ScTiIrCo (space group F-43m), W substituting for Ti, 1 in 8 / PBEsol / D(E) averaged from about 0.4 eV below to about 0.4 eV above E_F 0.739 states/eV per atom / spin polarization near the Fermi level 13.57 % / net magnetic moment of the simulation cell (spin only) 8.91 μB / largest on-site spin moment 1.128 μB
Mg6Pt5Au (space group P2/m) / rVV10 / D(E) averaged from about 0.4 eV below to about 0.4 eV above E_F 0.243 states/eV per atom
GaNiV (space group I4mm), v_Ni^{×}, 27-atom cell / HSEsol / D(E) averaged from about 0.4 eV below to about 0.4 eV above E_F 0.462 states/eV per atom
CaGa3Zn2 (space group P6/mmm), Al_Zn, 1 in 12 / r²SCAN+SOC / D(E) averaged from about 0.4 eV below to about 0.4 eV above E_F 0.318 states/eV per atom
Si27PC4 (space group P1), far pair / GFN1-xTB (tight binding) (remark: doubtful: the cells may differ in a second way, such as a distortion that only some of them made, so their differences needn't come from the stated change) / D(E) averaged from about 0.4 eV below to about 0.4 eV above E_F 0.111 states/eV per atom
B2 CuPd, Si_Cu, 25% Si / LDA / D(E) averaged from about 0.4 eV below to about 0.4 eV above E_F 0.388 states/eV per atom
AsLaNRu (space group P4/nmm), La_i^{×}, 32-atom cell / HSE06 / D(E) averaged from about 0.4 eV below to about 0.4 eV above E_F 0.178 states/eV per atom
Ta3Sn (space group Pm-3n) / optB88-vdW / D(E) averaged from about 0.4 eV below to about 0.4 eV above E_F 1.001 states/eV per atom
Ti2W4CN5 (space group P3m1), neutral W vacancy (site 3 of 4), 48-atom cell / r²SCAN+SOC / D(E) averaged from about 0.4 eV below to about 0.4 eV above E_F 0.417 states/eV per atom
Au4Ba3Pd4 (space group I-42m), V_Au^{×}, 33-atom cell / HSE06 / D(E) averaged from about 0.4 eV below to about 0.4 eV above E_F 0.168 states/eV per atom
Mn4NbZr (space group F-43m) / r2SCAN / D(E) averaged from about 0.4 eV below to about 0.4 eV above E_F 0.870 states/eV per atom / spin polarization near the Fermi level 23.19 % / largest on-site spin moment 2.019 μB
Cu2PbSe4Zn (space group Fmm2) / optB88-vdW / D(E) averaged from about 0.4 eV below to about 0.4 eV above E_F 0.382 states/eV per atom
Au3Cd5 (space group C2/c) / HSE06 / D(E) averaged from about 0.4 eV below to about 0.4 eV above E_F 0.185 states/eV per atom
Ti2TaMoSi4 (space group Pmm2), neutral Mo vacancy, 32-atom cell / WC / D(E) averaged from about 0.4 eV below to about 0.4 eV above E_F 0.593 states/eV per atom
MgLa2InN (space group P4/mmm), Pb substituting for Mg, 1 in 6 / PBEsol / D(E) averaged from about 0.4 eV below to about 0.4 eV above E_F 0.451 states/eV per atom
Ba2BiIrN (space group P4/mmm) / r2SCAN / D(E) averaged from about 0.4 eV below to about 0.4 eV above E_F 0.331 states/eV per atom
CrB-type BNi, Se_B, 1 in 12 / optB88-vdW / D(E) averaged from about 0.4 eV below to about 0.4 eV above E_F 0.414 states/eV per atom
L12 Co3Ta (space group Pm-3m), Be_Co, 16.7% Be / r2SCAN / D(E) averaged from about 0.4 eV below to about 0.4 eV above E_F 0.479 states/eV per atom
Ag3Pt (space group Pm-3m), Li_Ag, 1 in 24 / r2SCAN / D(E) averaged from about 0.4 eV below to about 0.4 eV above E_F 0.282 states/eV per atom
LaPd9In2 (space group P4/mmm), neutral Pd vacancy (site 1 of 4), 24-atom cell / HSE12s / D(E) averaged from about 0.4 eV below to about 0.4 eV above E_F 0.299 states/eV per atom
Ba4Pd3 (space group I-43d), Li_Pd, 1 in 12 / HSE06 / D(E) averaged from about 0.4 eV below to about 0.4 eV above E_F 0.498 states/eV per atom
MoS2Se2V (space group Pm), v_Se^{×} (site 1 of 4), 24-atom cell / r2SCAN / D(E) averaged from about 0.4 eV below to about 0.4 eV above E_F 0.208 states/eV per atom / spin polarization near the Fermi level 11.48 % / net magnetic moment of the simulation cell (spin only) 1.821 μB / largest on-site spin moment 0.691 μB
Cu3GaMg2 (space group P63/mmc), Sn_Ga, 25% Sn / MS0 (remark: doubtful) / D(E) averaged from about 0.4 eV below to about 0.4 eV above E_F 0.275 states/eV per atom
WSn3S5Se3 (space group Cm) / r2SCAN / D(E) averaged from about 0.4 eV below to about 0.4 eV above E_F 0.387 states/eV per atom
BiCu2Sc2 (space group P4/mbm), V_Sc^{×}, 30-atom cell / vdW-DF-cx / D(E) averaged from about 0.4 eV below to about 0.4 eV above E_F 0.651 states/eV per atom
InPdPtY (space group P63mc), Ti_Y, 1 in 8 / v2-sregTM / D(E) averaged from about 0.4 eV below to about 0.4 eV above E_F 0.571 states/eV per atom
Ti2SiMoC4 (space group P3m1), Pb substituting for Si (site 1 of 2), 1 in 6 / vdW-DF2 / D(E) averaged from about 0.4 eV below to about 0.4 eV above E_F 0.397 states/eV per atom
Cr4GaW (space group F-43m), Mo_Cr, 1 in 16 / r2SCAN / D(E) averaged from about 0.4 eV below to about 0.4 eV above E_F 0.627 states/eV per atom
Ni2Ru3Ta3 (space group P4mm) / N12 / D(E) averaged from about 0.4 eV below to about 0.4 eV above E_F 1.085 states/eV per atom
Ti2Cr2AlC3 (space group P63/mmc), Mn substituting for Cr, 25% Mn / r2SCAN / D(E) averaged from about 0.4 eV below to about 0.4 eV above E_F 0.341 states/eV per atom / spin polarization near the Fermi level 19.12 % / net magnetic moment of the simulation cell (spin only) 7.698 μB / largest on-site spin moment 2.150 μB
GeSi4Sn3 (space group P-43m), H_i^{×}, 32-atom cell / LDA / D(E) averaged from about 0.4 eV below to about 0.4 eV above E_F 0.148 states/eV per atom
CrIr2Rh (space group I-4m2) / HSE06 / D(E) averaged from about 0.4 eV below to about 0.4 eV above E_F 0.621 states/eV per atom / spin polarization near the Fermi level 17.78 % / largest on-site spin moment 3.125 μB